Computed values

According to optB88-vdW//r2SCAN+rVV10, the reaction SiMe3(NHSiMe3) → hmds* + H* (by N-H scission; SiMe3(NHSiMe3) = hexamethyldisilazane) on bare W(110) (1.13 nm² cell) (remark: not checked against measurements) has a reaction energy before product desorption, relative to the separated reactants, with the surface annealed of -1.27 eV. According to r2SCAN+rVV10, the reaction O-H* + SiMe3(NMe2) → O-SiMe3* + HNMe2 (first ligand exchange) on α-quartz SiO2(10-10) with 7.6 vicinal silanols per nm² (1.31 nm² simulation cell) (remark: not checked against measurements; other bonds change too) has an energy change on going from the separated reactants to the separated products of -0.79 eV, a reaction energy ΔE, separated reactants → adsorbed products (before desorption) of -1.82 eV and a desorption energy of the gaseous product of 1.03 eV.